{"compound": "TaTeO5", "space_group": "P1, No. 1", "method": "r²SCAN shifted to the HSE06 gap", "E_onset (direct absorption, α = 1/μm) [eV]": 3.48, "calculated offset of the absorption onset above the band gap [eV]": 0.01, "E_onset (direct absorption, α = 10/μm) [eV]": 3.70, "α_direct at λ = 589 nm [per μm]": 0.00, "ideal solar cell efficiency for a 0.5 μm thick absorber with direct absorption only [%]": 1.4}
{"compound": "La3SnO", "space_group": "C2/m, No. 12", "method": "r²SCAN+rVV10", "imaginary part of the interband dielectric function at 3 eV": 9.1, "imaginary part of the interband dielectric function at 5 eV": 5.7}
{"compound": "Y4GeSiTe2", "space_group": "P2/m", "method": "r²SCAN+rVV10", "stiffness matrix element C44 [GPa]": 54.9, "stiffness matrix element C55 [GPa]": 54.7, "stiffness matrix element C66 [GPa]": 43.1, "stiffness matrix element C15 [GPa]": -17.6, "stiffness matrix element C25 [GPa]": 17.4, "stiffness matrix element C35 [GPa]": 0.0}
{"compound": "SrCaMgSi2O7", "space_group": "P21, No. 4", "method": "r2SCAN meta-GGA", "3p-projected electron count per Si site in the occupied bands": 0.9, "normalized first moment of the occupied Si 3p projected density of states about the VBM [eV]": -3.47, "2p-projected electron count per O site in the occupied bands": 5.3, "normalized first moment of the occupied O 2p projected density of states about the VBM [eV]": -1.93}
{"compound": "ordered Sr2NBr0.2Cl0.8", "space_group": "R-3m, No. 166", "method": "r2SCAN meta-GGA", "energy above the convex hull [meV per atom]": 0.0, "E_coh [eV/atom]": 4.07, "mass density [g/cm3]": 4.16}
{"compound": "BiFe2Si2O9", "space_group": "P1, No. 1", "method": "r²SCAN+U+rVV10", "m_e* at 10° from b [m_e]": 4.9, "conduction-band effective mass 10° off the bc-plane normal [m_e]": 7.7, "electron effective mass in a direction tilted 8 degrees from the perpendicular to the ab plane [m_e]": 48}
{"compound": "Ba3In2As4", "space_group": "C2/m, No. 12", "method": "r²SCAN+rVV10 shifted to the HSE06 gap", "RI (long-wavelength limit)": 3.30, "electronic dielectric constant": 10.9, "optical constant n at 589 nm": 3.87, "long-wavelength refractive-index anisotropy": 0.262, "birefringence at 589 nm": 0.127, "E_onset (direct absorption, α = 1/μm) [eV]": 0.76}
{"compound": "Pb2Mg(BO3)2", "space_group": "C2/m, No. 12", "method": "r2SCAN meta-GGA", "conduction-band effective mass 17° off the bc-plane normal [m_e]": 0.40, "m_e* (17° from [001]) [m_e]": 0.56, "m_e* along b [m_e]": 0.68}